Crystal	Case	Theory	Remark	Result
SiOCH model surface of methylated a-SiO₂ (2.8 Si-CH₃/nm², 1.4 OH/nm²)	reaction [C2H3O2]* + Ru(EtCp)2 → EtCp* + [C2H3O2]Ru(EtCp) (Ru(EtCp)2 = bis(ethylcyclopentadienyl)ruthenium) at a full inhibitor layer of acetic acid (bound by AcOH + OH* → C2H3O2* + H2O; 0.7 per nm²), 1.45 nm² supercell	r2SCAN+rVV10	not checked against measurements; a higher saddle may lie on the way; from a constrained structure, not a true saddle; one patch of a glass that a learned potential made; the slab may have a lower form	ΔE‡ relative to the separated reactants 2.39 eV; barrier height measured from the adsorbed state 3.08 eV
bare W(110)	reaction Mo(CO)6 → Mo(CO)5* + CO* at a full inhibitor layer of butylphosphonic acid (bound by BuPO3H2 → PC4H10O3* + ½ H2; 5.4 per nm²), 1.48 nm² cell	optB88-vdW//r2SCAN+rVV10	not checked against measurements; a structure isn't fully relaxed; an inhibitor lifts off the surface, over an unknown barrier; from a constrained structure, not a true saddle; includes a rearrangement of the surface; the inhibitors move aside, over an unknown barrier	ΔE‡ relative to the separated reactants 4.85 eV; barrier height measured from the adsorbed state 5.54 eV; ΔE‡ shift of the TS level by the inhibitor (inhibited − uninhibited, best site on each) 9.35 eV
vitreous Y₂Si₂O₇	reaction Si-O + H2O → Si-OH + H-O of one molecule with one Si-O bond, lowest value found among bonds of this type	rev-vdW-DF2 on r2SCAN+rVV10 geometries	barely checked against measurements; a learned potential made the glass; probably about 0.2 eV too low, to judge by coupled cluster on molecules; the search is unsure in glasses with a metal; the molecule may have easier ways to react; the attacked bond doesn't fully break; includes a lasting rearrangement of the glass; a higher saddle may lie on the way	TS energy (relative to the isolated molecule and bare glass) 0.06 eV
a-Si₃N₄ with 4.3 NH₂/nm² and 4.3 NH/nm²	reaction N-H* + Ru(EtCp)2 → N-Ru(EtCp)* + EtCpH (Ru(EtCp)2 = bis(ethylcyclopentadienyl)ruthenium) at a full inhibitor layer of dichlorodimethylsilane (bound by SiMe2Cl2 + H* → SiC2H6Cl* + HCl; 2.6 per nm²), less one molecule per cell,, 1.16 nm² supercell	optB88-vdW//r2SCAN+rVV10	not checked against measurements; its edge-sharing tetrahedra may be unusually reactive; one patch of a glass that a learned potential made; the slab has a lower form	ΔE‡ relative to the separated reactants 1.53 eV; barrier height measured from the adsorbed state 2.67 eV; ΔE‡ shift of the TS level by the inhibitor (inhibited − uninhibited, best site on each) 0.24 eV; E(adsorbed products) − E(separated reactants) 0.46 eV; net reaction energy with reactants and products at infinite separation 1.68 eV
amorphous Al2O3 with 7.2 OH per nm²	reaction [C4H7O2]* + MoCl5 → Cl* + [C4H7O2]MoCl4* at a full inhibitor layer of butanoic acid (bound by nPrCOOH + OH* → C4H7O2* + H2O; 4.5 per nm²), 1.11 nm² cell	r2SCAN+rVV10	not checked against measurements; from a constrained structure, not a true saddle; one patch of a glass that a learned potential made; the constraint may raise the top; the slab has a lower form	ΔE‡ relative to the separated reactants 0.16 eV; barrier height measured from the adsorbed state 0.73 eV
bare Ru(0001)	reaction HfCl4 → HfCl3* + Cl* at a full inhibitor layer of butylphosphonic acid (bound by BuPO3H2 → PC4H10O3* + ½ H2; 5.7 per nm²), 1.57 nm² cell	optB88-vdW//r2SCAN+rVV10	not checked against measurements; a higher saddle may lie on the way; an inhibitor lifts off the surface, over an unknown barrier; from a constrained structure, not a true saddle; includes a rearrangement of the surface; the inhibitors move aside, over an unknown barrier; the reference layer relaxed to a lower form	ΔE‡ relative to the separated reactants 1.68 eV; barrier height measured from the adsorbed state 2.25 eV; ΔE‡ shift of the TS level by the inhibitor (inhibited − uninhibited, best site on each) 3.92 eV
bare cobalt(0001)	reaction CoCp2 → C10H9Co* + H* (by C-H scission; CoCp2 = bis(cyclopentadienyl)cobalt) at a full inhibitor layer of acetylacetone (enol) (bound by Hacac → C5H7O2* + ½ H2; 2.7 per nm²), 1.47 nm² supercell	rev-vdW-DF2//r2SCAN+rVV10	not checked against measurements; the inhibitors move aside, over an unknown barrier	ΔE‡ relative to the separated reactants 1.87 eV; barrier height measured from the adsorbed state 2.46 eV; ΔE‡ shift of the TS level by the inhibitor (inhibited − uninhibited, best site on each) 2.92 eV
TiN(111), with a full layer of O in the places of the next N, and H on one O in three, carrying the product of O-H* + MoO2Cl2 → O-MoO2Cl* + HCl	reaction MoO2Cl* + H2 → (MoO2Cl·H2)* (with its H-H bond parted), 0.93 nm² supercell	rev-vdW-DF2//r2SCAN+rVV10	not checked against measurements; other bonds change too	ΔE‡ relative to the separated reactants 2.10 eV; largest barrier from any local minimum along the path 1.93 eV; ΔE_rxn (separated reactants → adsorbed products, surface annealed) -1.20 eV